Computed values

According to MACE-MPA-0 (machine-learned potential), monoclinic MgZn₃Si₄O₁₂ [C2] has a VRH shear modulus G of 51.42 GPa, a Young's modulus (Voigt–Reuss–Hill average) of 126.9 GPa, a highest phonon frequency at q = 0 for the cell used in the calculation of 1033 1/cm, a VRH Poisson's ratio of 0.234, a speed of sound (longitudinal, polycrystalline) of 6.285 km/s and a transverse elastic wave velocity in the polycrystal of 3.704 km/s.
According to LDA, a sheet of WMoSSe3 [Cm] (1 layer) (remark: doubtful) has an ionization potential of 5.74 eV.
According to GGA-PBEsol, YSc4N5 [I4/m] has a ΔEf of -2.02 eV atom⁻¹.
At the LDA level, the (100) surface of LiBiSeTe [Pmn21] (4.5 Å film) shows an E_vac − E_CBM of 3.90 eV.
At the GGA-PBEsol level, orthorhombic In₆Al₂Te₇S [Amm2] shows a ΔEf of -0.34 eV atom⁻¹.
According to GGA-PBE, a P_Zn⁰ center in tetragonal HgZn₂Sn₃P₆ [P4̄m2] (24-atom simulation cell) has an avg. 1NN radial relaxation around the defect (+ outward, − inward) of 0.013 angstrom and a largest displacement magnitude among host-lattice atoms of 0.349 angstrom.
According to GGA-PBE, a Fe_Ru center in cubic TiNbRu₂ [Fm3̄m] (on 1 of 16 sublattice sites) has a unit cell dimension a of 6.247 angstrom, an average distance from the dopant site to its 8 nearest neighbors of 2.656 angstrom and a ΔV_atom/V_atom of -0.409 %.
According to EAM (force field), cubic MgAg₂ [Fd3̄m] has a VRH Poisson's ratio of 0.344, a speed of sound (longitudinal, polycrystalline) of 4.114 km/s, a transverse elastic wave velocity in the polycrystal of 2.007 km/s and a Debye temperature derived from elastic moduli of 249.2 K.